First-principles data

4H-silicon carbide, Cu(Si) center, 4H polytype, charge -1, spin 1, on the hexagonal site of Si, about C3v symmetry, nucleus: C with 3 Si at 1.84 to 1.85 Å and 1 Cu at 2.02 Å, 2.02 Å from the atom with the most spin, mean of 3 alike
functional: hybrid DFT (HSE06)
remark: not fully relaxed
smallest-magnitude principal value of the ¹³C hyperfine tensor: 16.5 MHz
A(¹³C) principal value (second largest in magnitude): 19.4 MHz
A(¹³C) principal value (largest in magnitude): 61.6 MHz
core contribution to A_iso(¹³C): -17.7 MHz